{"formula": "TaNb3Pt", "sg": "Cm", "xc": "r²SCAN", "mean interatomic distance between tantalum and its 14 nearest neighbouring atoms [Å]": 3.015, "mean interatomic distance between niobium and its 14 nearest neighbouring atoms [Å]": 3.016}
{"formula": "Mn2 Ta3 Ti4 V1", "sg": "No. 38", "xc": "GGA-PBEsol", "mean interatomic distance between tantalum and its 14 nearest neighbouring atoms [Å]": 2.952}